DFT results

amorphous ternary oxide containing gallium and zinc in a mole ratio of 5 to 1, Ga atom (bonded to 4 O; 3.95 Å from the defect) at interstitial H (charge -1; as a hydroxyl; nearest metals Ga at 2.3 Å, Ga at 2.4 Å, Ga at 2.6 Å, Ga at 2.7 Å and Zn at 3.1 Å); r2SCAN (remark: such values missed their lab check; a learned potential made the glass; metals trap two of the electrons); ⁷¹Ga quadrupolar coupling constant C_Q: 13.0 MHz; electric field gradient asymmetry parameter: 0.80
amorphous In-Ga-Zn-O (In:Ga:Zn = 1:4:1), Ga atom (bonded to 5 O; to 4 O without the defect; 2.53 Å from the defect) at interstitial H (charge -1; as a hydroxyl; nearest metals Zn at 2.4 Å, Ga at 2.5 Å, Zn at 2.6 Å, Ga at 2.6 Å and In at 3.1 Å); LAK on r²SCAN geometries (remark: such values missed their lab check; a learned potential made the glass; metals trap two of the electrons, and in HSE06 such forms are almost never as stable as charge +1; includes a lasting rearrangement of the glass); ⁷¹Ga quadrupolar coupling constant C_Q: 14.9 MHz
clean Cu(100), Si atom (in C6H16NSi; bonded to 2 H and N, and to 4 Cu of the surface) of reacted SiH3(NiPr2) (split into C6H16NSi (on Cu) and H (on Cu)), coverage 0.99 per nm²; RPBE ΔSCF on r²SCAN+rVV10 geometries (remark: its lab check passed, but had no case like this; other products may be lower); E_B(Si 2p3/2) (E_F = 0, calibrated to one experimental line): 100.17 eV
AlH3(N(CH3)3) adsorbed on Ru(0001) precovered with 3.1 Me-amd per nm², 1.59 nm² cell, Me-amd: N,N'-dimethylacetamidinate; rev-vdW-DF2 (remark: this method missed its lab check on clean surfaces; it may split as it lands; the clean surface's cell may differ in width); adsorption energy penalty vs. the clean surface (positive = weaker binding): 1.92 eV
an O vacancy near the interface of amorphous HfO2 on amorphous Al2O3, 1.9 Å into the amorphous HfO2 from interface 1, at a site bonded to 3 Hf; HSE06 (remark: one site in one model; a metastable level; this method missed its lab check); vertical CTL (+1 → 0) referenced to the VBM of a-HfO2: 5.03 eV; relaxation energy after the vertical transition from charge +1 to 0: 1.09 eV; vertical CTL (0 → +1) referenced to the VBM of a-HfO2: 2.76 eV; relaxation energy after the vertical transition from charge 0 to +1: 1.18 eV; 1D configuration coordinate offset ΔQ, charge states +1/0: 5.0 amu^½ Å
the reaction Hf(NH2)Cp2Cl* → Hf(HCl)Cp2(NH)* on Hf/N-terminated HfN(100); optB88-vdW//rev-vdW-DF2 (remark: the same calculation in rev-vdW-DF2 missed its lab check; the barrier may be far too high, as the path may not begin at the reactant's lowest pose; the path's real top is probably higher; probably too high; only an estimate, as no saddle converged; a reactant or product has no intact minimum); activation energy from the adsorbed reactant: 4.09 eV
O vacancy with 2 N in place of 2 O beside it near the interface of orthorhombic Hf0.5Zr0.5O2(100) on amorphous Al2O3, 0.7 Å into the amorphous Al2O3 from interface 1; HSE06 (remark: one site in one model; the glass itself may hold the carrier; this method missed its lab check); ε(0/-1) − E_VBM (orthorhombic Hf0.5Zr0.5O2): 5.42 eV; ε(-1/-2) − E_VBM (orthorhombic Hf0.5Zr0.5O2): 5.50 eV
bare m-HfO2(-111), band of the Mo-O stretch of O bonded to Hf and Mo (one mode per cell) at the reacting site after the step MoCl5 → MoCl4* + Cl*, 1.3 nm² cell; rev-vdW-DF2 (remark: such values missed their lab check in r2SCAN+rVV10; the product may have lower forms); harm. freq.: 796 cm^-1
amorphous In-Ga-Zn-O (In:Ga:Zn = 2:1:1), hydroxyl's O at interstitial H (charge +1); LAK with a full core hole on r²SCAN geometries (remark: such values missed their lab check; a learned potential made the glass; some sites aren't minima in HSE06; some sites include a lasting rearrangement of the glass); site-averaged O K-edge XANES onset energy (33 sites, 0.25 Mb cross-section criterion, 1 eV broadening, energy scale aligned with the measured ZnO peak): 533.51 eV; lowest site-resolved O K-edge NEXAFS onset (33 sites, threshold of 0.25 Mb, spectra broadened by 1 eV and calibrated to the experimental peak of ZnO): 532.74 eV; highest O K-edge XAS onset energy among 33 sites (at a cross section of 0.25 Mb, broadened by 1 eV, aligned to the experimental ZnO peak): 534.51 eV; standard deviation (1σ) of the O K-edge absorption onset over 33 sites: 0.45 eV; ⟨E_onset⟩ of O K-edge XAS over the 7 sites bound to 2 In and 1 Zn (σ = 0.25 Mb, 1 eV smearing, energy scale set by the measured ZnO peak): 533.18 eV; ⟨E_onset⟩ of the O K edge (mean of 8 sites coordinated to 3 In, σ_abs = 0.25 Mb, broadening 1 eV, aligned to exp. ZnO peak): 533.27 eV
ligand exchange [Ge(OH)6]²⁻ + C2H6O2 → [Ge(C2H4O2)(OH)4]²⁻ + 2 H2O in water, ligand, in any protonation state: ethylene glycol; r²SCAN-D4/SMD//B3LYP-D4 with no outer waters (remark: not checked against measurements, and ωB97M-V/SMD's mean absolute error on binding constants is 9.3 log units); common logarithm of the reaction equilibrium constant at 25 °C: 3.8
gaseous Mg(NEtMe)2, name: bis(ethylmethylamido)magnesium; B2GP-PLYP-D3(BJ)//ωB97X-D3(BJ) (remark: not checked against measurements); vertical IE: 7.18 eV; first adiabatic ionization energy: 6.94 eV; adiabatic electron affinity: 0.27 eV; anion vertical electron detachment energy (VEDE): 0.99 eV
the second intermediate in the aqueous cleavage of the Si-O bond of Si(OH)2F-OH by F⁻ with NH4⁺, 3 further explicit waters, etchant at 1 mol/L, its parts already together, associative path; at this point: adduct; B3LYP-D4/C-PCM (remark: a structure keeps a stray imaginary mode); r(Si–O_leaving): 1.883 Å